Computed values

Task: estimate the r²SCAN+rVV10 result for a ferroelectric Pca2_1 Hf0.5Zr0.5O2(001) film sandwiched between Ni(111) electrodes under short-circuit conditions (8-cation-plane slab with ordered cations, fcc Ni epitaxially strained to the slab, atomically abrupt contacts, no domain walls, zero of polarization at cubic fluorite) (remark: not checked against measurements).
Answer: out-of-plane zero-field polarization of the structure in the film's middle (counted from cubic fluorite) 60.8 μC/cm², electric displacement field in the film's middle 62.7 μC/cm², out-of-plane strain in the film's middle (relative to the bulk at the same in-plane lattice) -0.4 % and mean out-of-plane polar cation-anion offset in the bulk 0.29 Å

Q: What does r²SCAN+rVV10 give for an MFM capacitor at 0 V (ferroelectric: Pca21 Hf0.5Zr0.5O2 (111), both electrodes: Rh (111)) (6 cation planes thick, ordered alloy, fcc Rh strained to fit the film, abrupt single-domain model, polarization counted from cubic fluorite, with 1/2 F added for each outermost cation at its top interface, polarized toward the top interface) (remark: not checked against measurements; the film became distorted at an interface)?
A: The out-of-plane zero-field polarization of the structure in the film's middle (counted from cubic fluorite) is 39.8 μC/cm², the out-of-plane strain in the film's middle (relative to the bulk at the same in-plane lattice) is -0.6 % and the mean out-of-plane polar cation-anion offset in the bulk is 0.17 Å.

Q: What does r²SCAN+rVV10 give for a capacitor at V = 0 (film: wurtzite Zn0.67Mg0.33O (0001), both electrodes: CoSi2 (111) with Si termination) (8 cation planes thick, ordered alloy with zigzag chains of the rarer cation, fluorite-type CoSi2 strained to fit the film, single domain) (remark: not checked against measurements; an electrode reconstructed; an interface reacted; a band edge is near the Fermi level in r2SCAN+rVV10, so carriers may spill into the film)?
A: The out-of-plane zero-field polarization of the structure in the film's middle (counted from the layered hexagonal structure) is 83.9 μC/cm² and the electric displacement field in the film's middle is 84.7 μC/cm².

Q: What does r²SCAN+rVV10 give for a shorted capacitor of polar (Pca21) Hf0.5Zr0.5O2 (001) between Ta-ended TaN(111) electrodes (8 cation planes thick, ordered alloy, rock-salt TaN strained to fit the film, abrupt single-domain model, polarization counted from cubic fluorite, with 1/2 O added and 1/2 H added for each outermost cation at its top interface, polarized toward the top interface) (remark: not checked against measurements; an electrode reconstructed)?
A: The out-of-plane zero-field polarization of the structure in the film's middle (counted from cubic fluorite) is 57.0 μC/cm², the electric displacement field in the film's middle is 57.9 μC/cm² and the out-of-plane strain in the film's middle (relative to the bulk at the same in-plane lattice) is -0.1 %.

Q: What does r²SCAN+rVV10 give for a shorted metal-ferroelectric-metal structure of Pca2_1 HfO2(001) with Ti-terminated TiN(111) as top and bottom electrodes (8 cation planes thick, rock-salt TiN strained to fit the film, abrupt single-domain model, polarization counted from cubic fluorite, with 1/2 O removed and 1/2 N added for each outermost cation at its top interface, polarized toward the top interface) (remark: not checked against measurements; a band edge is near the Fermi level in r2SCAN+rVV10, so carriers may spill into the film)?
A: The out-of-plane zero-field polarization of the structure in the film's middle (counted from cubic fluorite) is 47.9 μC/cm² and the electric displacement field in the film's middle is 45.9 μC/cm².

Q: What does r²SCAN+rVV10 give for a slab of hexagonal wurtzite AlN(0001) in contact on both sides with the (0001) surface of short-circuited ruthenium electrodes (8 cation planes thick, hcp Ru strained to fit the film, abrupt single-domain model, with 2/3 N added for each outermost cation at its top interface, polarized toward the top interface) (remark: not checked against measurements)?
A: The out-of-plane zero-field polarization of the structure in the film's middle (counted from the layered hexagonal structure) is 134.8 μC/cm², the electric displacement field in the film's middle is 134.6 μC/cm², the out-of-plane strain in the film's middle (relative to the bulk at the same in-plane lattice) is -0.1 % and the mean out-of-plane polar cation-anion offset in the bulk is 0.59 Å.

Q: What does r²SCAN+rVV10 give for a capacitor at V = 0 (film: wurtzite Al0.67Sc0.33N (0001), both electrodes: TiN (111) with Ti termination) (8 cation planes thick, ordered alloy with zigzag chains of the rarer cation, rock-salt TiN strained to fit the film, abrupt single-domain model, with Al in place of all the outermost cations at its top interface, polarized away from the top interface) (remark: not checked against measurements; the electrode is strained by up to 5.6%)?
A: The out-of-plane zero-field polarization of the structure in the film's middle (counted from the layered hexagonal structure) is 113.8 μC/cm², the electric displacement field in the film's middle is 116.9 μC/cm² and the out-of-plane strain in the film's middle (relative to the bulk at the same in-plane lattice) is 0.8 %.

Q: What does r²SCAN+rVV10 give for a capacitor at V = 0 (film: wurtzite ZnO (0001), both electrodes: IrO2 (101) with O termination) (8 cation planes thick, rutile IrO2 strained to fit the film, abrupt single-domain model) (remark: not checked against measurements; a band edge is near the Fermi level in r2SCAN+rVV10, so carriers may spill into the film)?
A: The out-of-plane zero-field polarization of the structure in the film's middle (counted from the layered hexagonal structure) is 82.4 μC/cm².

Q: What does r²SCAN+rVV10 give for an MFM capacitor of tetragonal (P4mm) KNbO3 (001) with its Ni-terminated NiAl(001) top and bottom electrodes shorted (16 cation planes, NbO2/KO terminated (bottom/top), CsCl-type NiAl electrodes strained to the film, abrupt monodomain model, P pointing toward the top interface) (remark: not checked against measurements; carriers spilled into the film in r2SCAN+rVV10, so barriers and fields reflect a pinned band edge, not the interface)?
A: The out-of-plane zero-field polarization of the structure in the film's middle is 36.0 μC/cm².

Task: estimate the r²SCAN+rVV10 result for a capacitor at V = 0 (film: wurtzite Zn0.67Mg0.33O (0001), both electrodes: ZrN (111) with Zr termination) (8 cation layers thick, ordered alloy with zigzag minority-cation chains, rock-salt ZrN strained to match the film, single domain) (remark: not checked against measurements; an interface reacted; carriers spilled into the film in r2SCAN+rVV10, so barriers and fields reflect a pinned band edge, not the interface).
Answer: out-of-plane zero-field polarization of the structure in the film's middle (counted from the layered hexagonal structure) 79.8 μC/cm² and electric displacement field in the film's middle 78.1 μC/cm²

Task: estimate the r²SCAN+rVV10 result for the Au(001)/P4mm-KNbO3(001)/Au(001) junction in short circuit (16 cation planes, lower termination NbO2, upper termination KO, face-centered cubic Au epitaxially strained to the film, no intermixing, single domain, P away from the lower interface) (remark: not checked against measurements; a band edge is near the Fermi level in r2SCAN+rVV10, so carriers may spill into the film).
Answer: out-of-plane zero-field polarization of the structure in the film's middle 44.7 μC/cm²

Task: estimate the r²SCAN+rVV10 result for a capacitor at V = 0 (film: wurtzite AlN (0001), both electrodes: TiN (111) with Ti termination) (8 cation planes thick, rock-salt TiN strained to fit the film, abrupt single-domain model, with 1/3 N removed for each outermost cation at its top interface, polarized toward the top interface) (remark: not checked against measurements).
Answer: out-of-plane zero-field polarization of the structure in the film's middle (counted from the layered hexagonal structure) 134.8 μC/cm², out-of-plane strain in the film's middle (relative to the bulk at the same in-plane lattice) -0.1 % and mean out-of-plane polar cation-anion offset in the bulk 0.59 Å